Computed values

[rev-vdW-DF2] decomposition of surface-bound MoO2Br2 to surface-bound MoOBr2 and O on Mo(110) with 3.6 coadsorbed Br atoms per nm², 1.12 nm² cell (remark: this method missed its lab check on clean surfaces' barriers; the layer rearranges into a higher form than its reference, and a lower one may exist): apparent activation energy relative to the gas-phase reactant = -4.12 eV, change in transition-state energy from the clean surface, with both energies relative to the gas = 0.96 eV